Computed values

- InNbO3 in R-3: r2SCAN+rVV10 (remark: no self-trapped carrier was found) self-trapping energy of the hole polaron 0.00 eV
- Ti2ReZn in Fm-3m, (110) slab: r2SCAN meta-GGA meta-GGA (r2SCAN) adsorption energy for *H -1.18 eV, meta-GGA (r2SCAN) adsorption energy for *N -2.37 eV, r2SCAN adsorption energy of H relative to that of N 1.193 eV
- ε-Ag3Sn in Pmmn, N in an interstitial position: r2SCAN meta-GGA binding energy for single-N insertion -2.76 eV, relaxation volume of one N interstitial 10.8 Å³, change in the cell's net magnetic moment due to a single nitrogen interstitial 0.00 μ_B
- MgTeO4 in P2/c: HSE06+D3 V/N 11 Å3/atom
- YRu3B2 in P6/mmm: r2SCAN+rVV10 elastic shear modulus 114 GPa, Young's modulus of elasticity 297 GPa
- Sc4N2S3 in C2/m: HSE06 hybrid DFT theoretical bandgap 2.4 eV
- CdAlAsSe in R3m: r2SCAN+rVV10 V/N 25 Å3/atom
- alpha-AgVO3: r2SCAN+U formation energy per atom -1.7 eV per atom
- La2MgNbO6 in P21/c: HSE06 hybrid DFT theoretical bandgap 1.7 eV
- La3Ni4P4O2 in I4/mmm, H in an interstitial position: r2SCAN meta-GGA relaxation volume of one H interstitial -2.3 Å³, change in the cell's net magnetic moment due to a single hydrogen interstitial 0.00 μ_B
- HfSe in P-6m2: r2SCAN meta-GGA calculated density 11.06 g/cm3, decomposition energy (negative if stable) -61 meV atom⁻¹, cohesive energy (E_coh) 5.78 eV per atom, density of states at the Fermi level 0.06 per eV per atom
- Nb9O21(AsO4) in C2, (10-1) slab: band alignment in G0W0 (on r2SCAN's bands) E_vac − E_VBM at the G0W0 level 8.59 eV, electron affinity χ of the lowest-energy surface from G_0W_0 4.57 eV